DFT results

When the elementary step SiCH3(ads) + H(ads) → CH4(ads) + Si(ads) on Cu(111) is calculated with harmonic transition-state theory on RPBE//rev-vdW-DF2 (remark: only an estimate, as no saddle converged), the log10 of the forward rate constant in site⁻¹ s⁻¹ at 200 °C and unit coverages is -11.9, the log10 of the forward rate constant in site⁻¹ s⁻¹ at 300 °C and unit coverages is -7.7, the log10 of the forward rate constant in site⁻¹ s⁻¹ at 400 °C and unit coverages is -4.7 and the log₁₀(k_−1/s⁻¹), reverse step, per site with θ = 1 for each reacting adsorbate, T = 300 °C is -6.5. We ran harmonic transition-state theory on rev-vdW-DF2 on the W(110) surface reaction step AlH3Br(s) + WBr4(s) → WHBr4(s) + AlH2Br(s), with (s) denoting an adsorbed surface species (remark: this method missed its lab check on barriers; the path may rise further; only an estimate, as no saddle converged; a reactant or product has no intact minimum) and found that its log10 of the forward rate constant in site⁻¹ s⁻¹ at 200 °C and unit coverages is 5.5, its log10 of the forward rate constant in site⁻¹ s⁻¹ at 300 °C and unit coverages is 6.7 and its log10 of the forward rate constant in site⁻¹ s⁻¹ at 400 °C and unit coverages is 7.5.